First-principles data

Calculations on CdIr4 (space group R-3m) with PET-OMAD-S (machine-learned potential) (remark: without LO-TO splitting) yield a highest optical phonon frequency at Γ of 192 cm^-1. With PET-OMat-S (machine-learned potential), we obtain for CsKTe3 (space group Cmc21) (remark: without LO-TO splitting) a highest optical phonon frequency at Γ of 156 cm^-1.